{"formula": "GeTiCSn", "sg": "R3m", "xc": "rev-vdW-DF2", "D_calc [g/cm3]": 5.425, "mean nearest-neighbour (NN) spacing [Å]": 2.242, "a [Å]": 3.222, "c [Å]": 25.65, "⟨dNN⟩ (Ti site, 3-fold coordination) [Å]": 1.985}
{"formula": "AlW3", "sg": "Fm-3m", "xc": "LDA", "D_calc [g/cm3]": 16.00, "mean nearest-neighbour (NN) spacing [Å]": 2.692, "a [Å]": 6.216, "⟨dNN⟩ (Al site, 8-fold coordination) [Å]": 2.692}
{"formula": "Ti12In2TlSn", "sg": "P-6m2", "xc": "PBEsol", "D_calc [g/cm3]": 6.698, "mean nearest-neighbour (NN) spacing [Å]": 2.887, "a [Å]": 5.840, "c [Å]": 9.462, "⟨dNN⟩ (Tl site, 12-fold coordination) [Å]": 2.926}
{"formula": "cubic potassium metaaluminate", "xc": "PBE", "D_calc [g/cm3]": 2.481, "mean nearest-neighbour (NN) spacing [Å]": 2.146, "a [Å]": 8.068, "⟨dNN⟩ (K site, 20-fold coordination) [Å]": 3.404, "observed": "a = 7.8 Å (cubic, C9 type)"}
{"formula": "AlB3Sb4", "sg": "P-6m2", "xc": "PBE+D3(BJ)", "D_calc [g/cm3]": 5.358, "mean nearest-neighbour (NN) spacing [Å]": 2.348, "a [Å]": 3.990, "c [Å]": 12.29, "⟨dNN⟩ (Sb site, 3-fold coordination) [Å]": 2.348}
{"formula": "Tl6NbAsSe8", "sg": "P-43m", "case": "(001) in-plane biaxial strain of -3%", "xc": "PBE", "D_calc [g/cm3]": 6.772, "mean nearest-neighbour (NN) spacing [Å]": 2.711, "d_min(Se–first shell) [Å]": 2.375, "maximum first-shell Se–neighbour separation r_max [Å]": 2.418, "strain perpendicular to the (001) plane [%]": 1.924}
{"formula": "KYPdO3", "sg": "Imm2", "xc": "PBEsol", "D_calc [g/cm3]": 5.718, "mean nearest-neighbour (NN) spacing [Å]": 2.104, "a [Å]": 3.405, "b-axis length [Å]": 3.925, "c [Å]": 12.27, "⟨dNN⟩ (Pd site, 4-fold coordination) [Å]": 2.018}
{"formula": "Na2LaBiSb", "sg": "P4/nmm", "xc": "PBEsol", "D_calc [g/cm3]": 5.804, "mean nearest-neighbour (NN) spacing [Å]": 3.010, "a [Å]": 4.837, "c [Å]": 12.61, "⟨dNN⟩ (La site, 12-fold coordination) [Å]": 3.645}
{"formula": "Tl2FBr", "sg": "P4/mmm", "xc": "PBEsol", "D_calc [g/cm3]": 7.025, "mean nearest-neighbour (NN) spacing [Å]": 3.101, "a [Å]": 4.386, "c [Å]": 6.239, "⟨dNN⟩ (F site, 6-fold coordination) [Å]": 3.107}
{"formula": "GdRu3Si2", "sg": "P6/mmm", "xc": "PBEsol", "D_calc [g/cm3]": 9.036, "mean nearest-neighbour (NN) spacing [Å]": 2.535, "a [Å]": 5.513, "c [Å]": 3.607, "⟨dNN⟩ (Gd site, 20-fold coordination) [Å]": 3.292}
{"formula": "ordered OsGe0.25Si0.75", "sg": "R3", "xc": "PBEsol", "D_calc [g/cm3]": 13.96, "mean nearest-neighbour (NN) spacing [Å]": 2.394, "a [Å]": 6.728, "c [Å]": 8.353, "⟨dNN⟩ (Os site, 13-fold coordination) [Å]": 2.735}
{"formula": "CrMnSb2", "sg": "P-3m1", "xc": "PBE", "D_calc [g/cm3]": 7.267, "mean nearest-neighbour (NN) spacing [Å]": 2.728, "a [Å]": 4.042, "c [Å]": 5.659, "⟨dNN⟩ (Sb site, 6-fold coordination) [Å]": 2.729}